Simulation summary

When CuNa2F4 (P21/c, #14) (-1.5% biaxial strain in the (100) plane) is calculated with DFT-PBEsol, the longest F–neighbour distance in the first coordination sphere is 1.929 Å and the strain perpendicular to the (100) plane is 1.283 %. We ran DFT-PBE on orthorhombic bismuth trifluoride (-4.5% biaxial strain in the (001) plane) and found that its longest F–neighbour distance in the first coordination sphere is 3.175 Å and its strain perpendicular to the (001) plane is 8.311 %.